{"formula": "β-Si3N4", "sg": "P63/m", "case": "Al on Si's site next to Ti on Si's site, charge -1, atom: Ti with 4 N at 1.83 to 1.90 Å, part of the defect", "xc": "DFT-r2SCAN", "Ti Bader charge q (ground state) [e]": 2.03}
{"formula": "bare anatase TiO2(101)", "case": "surface Ti atom (bonded to 5 O, and to Cl of the adsorbate; 0.8 Å below the adsorbate-free surface's top heavy atom) beside intact adsorbed Si2Cl6, coverage 0.86 per nm²", "xc": "r2SCAN on r2SCAN+rVV10 geometries", "remark": "at best metastable, as a reacted form is lower", "ground-state q_Bader(Ti) [e]": 2.27, "net Bader charge of the core-ionized titanium atom, core-hole charge included [e]": 2.06}